Calculated properties

With DFT-r2SCAN, we obtain for MnNb3N3 in Pm-3m a formation energy per atom of -0.95 eV per atom.
Calculations on PbF2(110) on a HfS3(001) substrate with r²SCAN+rVV10 yield an ideal work of separation of 0.245 J/m^2, a shortest distance across the interface of 3.35 angstrom and an interface dipole Δ of 0.0352 eV.
With r²SCAN+rVV10 with HSE06 band edges, we obtain for Pnma NaMgF3(001) on Pm-3m SrMnO3(110), fit 2 a band offset VBM(NaMgF3) − VBM(SrMnO3) of -3.13 eV and a band offset CBM(NaMgF3) − CBM(SrMnO3) of 4.53 eV.
Calculations on HfS2 on WSeS with HSE06 with r²SCAN's spin-orbit shift yield a calculated E_g(WSeS) of 1.90 eV and a calculated E_g(HfS2) of 2.01 eV.
With r²SCAN+rVV10, we obtain for α-W(100) on a Ni3P(100) substrate, coincidence cell 2 an ideal work of separation of 5.50 J/m^2, a shortest distance across the interface of 2.39 angstrom and an interfacial contact potential of -0.253 eV.
With r²SCAN+rVV10 with HSE06 band edges, we obtain for Fm-3m NaCl(110) on Pnma SrTa2O6(100) a band offset VBM(NaCl) − VBM(SrTa2O6) of -0.0965 eV and a band offset CBM(NaCl) − CBM(SrTa2O6) of 1.79 eV.
With r²SCAN+rVV10 with HSE06 band edges, we obtain for a MgI2(0001)/K2Pt(111) heterostructure a band offset VBM(MgI2) − VBM(K2Pt) of -3.22 eV and a band offset CBM(MgI2) − CBM(K2Pt) of -0.910 eV.
Calculations on La2Ru2Si2O in P-4m2 with DFT-PBEsol yield a volume per atom of 18.8 Å^3/atom.
With r²SCAN+rVV10, we obtain for I4/mmm Gd2BiO2(001) on Fm-3m BaO(100) (remark: this method failed a lab check: work of separation) an ideal work of separation of 1.21 J/m^2.
Calculations on In(001) on a BaZrO3(100) substrate with r²SCAN+rVV10 (remark: this method failed a lab check: work of separation) yield an ideal work of separation of 0.651 J/m^2.
With r²SCAN with HSE06 band edges, we obtain for an IrGe contact on InAs(100) (remark: this method failed a lab check: a barrier's change between two contacts on one III–V crystal; this method failed a lab check: a barrier's change between two nitrides or other such compounds on Si or Ge) an electron Schottky barrier of -0.295 eV and a hole Schottky barrier of 0.545 eV.
Calculations on ZrSiS/1L PtSe2 with r²SCAN+rVV10 with HSE06 band edges (remark: this method failed a lab check: a barrier's change between two contacts, against spectra) yield an electron Schottky barrier of 0.827 eV and a hole Schottky barrier of 0.914 eV.
Calculations on a Cu contact on ZnSe(110) with DFT-r2SCAN yield an interfacial energy of 1.22 J/m^2.
With DFT-r2SCAN, we obtain for Mg2Pd8P in P4/mmm a K_0 of 153 GPa.
Calculations on Zr4Zn2O in C2/m with DFT-r2SCAN yield a total magnetic moment per atom of 0.00 μB/atom.
With DFT-r2SCAN, we obtain for a Tl contact on Ge(110) an interfacial energy of 0.724 J/m^2.
Calculations on Mg2Si(110) on an InSb(110) substrate with r²SCAN+rVV10 yield an ideal work of separation of 1.34 J/m^2, a shortest distance across the interface of 2.67 angstrom and an interface dipole Δ of -0.440 eV.
With DFT-r2SCAN, we obtain for YHf8Al3 in P4/mmm a formation energy per atom of -0.19 eV per atom.
Calculations on Ru dissolved in Cu at 600 K with DFT-r2SCAN yield a grain-boundary segregation free energy ΔG_seg of -0.176 eV, a solute segregation energy at the strongest trapping site of -0.251 eV and a misfit volume ΔV of 3.06 Å³.
With r²SCAN+rVV10, we obtain for Os(0001) on Mo2C(101) (ζ-Fe2N structure) an ideal work of separation of 4.49 J/m^2, a work of adhesion W_ad (at most 2γ_metal) of 4.49 J/m^2, a contact angle (CA) of 76.6 ° and an interface distance d_int of 1.88 angstrom.
With DFT-r2SCAN, we obtain for Ti6AuIn in Pm-3 a K_0 of 125 GPa.
Calculations on AlFe on an a-HfO2 substrate with r²SCAN with HSE06 band edges (remark: a learned potential made the glass; doubtful) yield a hole Schottky barrier of 4.36 eV.
With r²SCAN+rVV10, we obtain for P6/mmm ScB2(0001) on Fd-3m HfMo2(111) an ideal work of separation of 8.36 J/m^2, a shortest distance across the interface of 2.36 angstrom and an interfacial contact potential of 2.07 eV.
Calculations on the In0.75Al0.25As/AlSb heterojunction grown on In0.875Al0.125As(001) with HSE06+SOC yield a band offset CBM(AlSb) − CBM(In0.75Al0.25As) of 0.966 eV, a band offset VBM(In0.75Al0.25As) − VBM(AlSb) of -0.398 eV, a calculated E_g(In0.75Al0.25As) of 0.766 eV and a calculated E_g(AlSb) of 1.33 eV.